Calculated properties

Calculations on Cu on Hf's site in HfSiO4 (I41/amd) (net spin 1 μB at charge -2 and 0 μB at charge -3) with HISS (remark: such barriers missed their lab check, and real ones can be far lower) yield a classical capture barrier from the configuration-coordinate curves (electron capture at charge -2) of 0.35 eV and a Marcus capture barrier (electron capture at charge -2) of 0.32 eV.
With HISS, we obtain for Ge on Si's site next to interstitial Cl in diamond cubic Si (Fd-3m) (net spin 0 μB at charge +1 and 1 μB at charge 0) (remark: the pair isn't bound at some charges; from an extrapolated curve; such barriers missed their lab check, and real ones can be far lower) a classical capture barrier from the configuration-coordinate curves (electron capture at charge +1) of 0.01 eV.
Calculations on a defect pair of C on the O site and La on the Hf site (C_O–La_Hf) in monoclinic HfO2 (P21/c, #14) (on the O site with 3 Hf neighbours at a mean 2.08 Å, net spin 2 μB at charge +1 and 1 μB at charge 0, in a metastable form at charge 0) with DFT-r2SCAN (remark: it has rearranged away from the named sites; one charge is never the lowest (negative U); such barriers missed their lab check, and real ones can be far lower) yield a classical capture barrier from the configuration-coordinate curves (electron capture at charge +1) of 0.63 eV and a Marcus capture barrier (electron capture at charge +1) of 0.33 eV.
Calculations on a defect pair of a Be substitutional and a monovacancy (Be_C–Vac_C) in diamond (C) (net spin 1 μB at charge +1 and 0 μB at charge 0) with DFT-r2SCAN (remark: one charge would lose its carrier to a band; such barriers missed their lab check, and real ones can be far lower) yield a classical capture barrier from the configuration-coordinate curves (hole capture at charge 0) of 0.28 eV and a Marcus capture barrier (hole capture at charge 0) of 0.29 eV.
With DFT-r2SCAN, we obtain for Ba on the Zr site (Ba_Zr) in baddeleyite (ZrO2) (net spin 2 μB at charge +2 and 1 μB at charge +1) (remark: the same atoms are lower as another defect; one charge would lose its carrier to a band; the host also self-traps holes; from an extrapolated curve; such barriers missed their lab check, and real ones can be far lower) a classical capture barrier from the configuration-coordinate curves (hole capture at charge +1) of 0.25 eV and a Marcus capture barrier (hole capture at charge +1) of 0.26 eV.
With HISS, we obtain for S on the O site (S_O) in HfZrO4 (Pc, #7) (on the O site with 2 Hf + 2 Zr neighbours at a mean 2.19 Å, net spin 1 μB at charge +5 and 0 μB at charge +4, in a metastable form at charge +5) (remark: it has rearranged away from the named sites; one charge is never the lowest (negative U); an unsure charge correction; a lower structure may be missing; the host also self-traps holes; such barriers missed their lab check, and real ones can be far lower) a classical capture barrier from the configuration-coordinate curves (hole capture at charge +4) of 0.08 eV and a Marcus capture barrier (hole capture at charge +4) of 0.09 eV.
Calculations on a H interstitial defect (H_i) in sphalerite ZnSe (net spin 1 μB at charge 0 and 0 μB at charge -1) with HISS (remark: one charge is never the lowest (negative U); one vibration describes it poorly; from an extrapolated curve; such barriers missed their lab check, and real ones can be far lower) yield a classical capture barrier from the configuration-coordinate curves (hole capture at charge -1) of 0.14 eV.
Calculations on Pt on the Ti site (Pt_Ti) in rutile TiO2 (net spin 1 μB at charge -1 and 0 μB at charge -2) with DFT-r2SCAN (remark: the spin is unsure; depends on the cell's size; the host also self-traps holes; such barriers missed their lab check, and real ones can be far lower) yield a classical capture barrier from the configuration-coordinate curves (hole capture at charge -2) of 2.06 eV.
With DFT-r2SCAN, we obtain for P on N's site next to a vacancy of N in wurtzite GaN (P63mc) (net spin 1 μB at charge +2 and 0 μB at charge +1) (remark: one charge is never the lowest (negative U); one charge would lose its carrier to a band; such barriers missed their lab check, and real ones can be far lower) a classical capture barrier from the configuration-coordinate curves (hole capture at charge +1) of 0.24 eV.
Calculations on a defect pair of P on the C site and P on the Si site (P_C–P_Si) in 4H-SiC (on the hexagonal site of C and the quasi-cubic site of Si, net spin 1 μB at charge +1 and 0 μB at charge 0) with DFT-r2SCAN (remark: one charge is never the lowest (negative U); from an extrapolated curve; such barriers missed their lab check, and real ones can be far lower) yield a classical capture barrier from the configuration-coordinate curves (hole capture at charge 0) of 0.66 eV.
With HISS, we obtain for a defect pair of Si on the Ga site and an In vacancy defect (Si_Ga–Vac_In) in monoclinic InGaZnO4 (P2/m, #10) (with its cations ordered, on the In site with 6 O neighbours at a mean 2.19 Å, net spin 2 μB at charge +2 and 1 μB at charge +1) (remark: the same atoms are lower as another defect; such barriers missed their lab check, and real ones can be far lower) a classical capture barrier from the configuration-coordinate curves (electron capture at charge +2) of 0.44 eV, a Marcus capture barrier (electron capture at charge +2) of 0.48 eV, a classical capture barrier from the configuration-coordinate curves (hole capture at charge +1) of 0.01 eV and a Marcus capture barrier (hole capture at charge +1) of 0.01 eV.
Calculations on Re on the Al site (Re_Al) in w-AlN (net spin 1 μB at charge +1 and 0 μB at charge 0) with DFT-r2SCAN (remark: such barriers missed their lab check, and real ones can be far lower) yield a classical capture barrier from the configuration-coordinate curves (electron capture at charge +1) of 1.08 eV, a Marcus capture barrier (electron capture at charge +1) of 0.79 eV and a Marcus capture barrier (hole capture at charge 0) of 1.47 eV.